Computed values

## Ba2H2O2ClBr (P3m1)
DFT (r2SCAN) results
lowest zone-centre optic mode frequency (negative when imaginary): 26.73 cm⁻¹
one-third of the trace of the high-frequency dielectric tensor: 2.749
orientationally averaged refractive index in the long-wavelength limit: 1.658
extraordinary minus ordinary refractive index: -0.011

## BiInCd2O6 (R3)
DFT (r2SCAN) results
conduction-band effective mass: 0.15 m0

## LaY2LuO6 (P3m1)
MACE-MPA-0 (machine-learned potential) results
remark: without LO-TO splitting
maximum zone-center phonon frequency (no LO-TO splitting): 555 cm⁻¹

## CrF6 (R-3), at 1 GPa
rVV10 results
calculated bandgap energy: 1.73 eV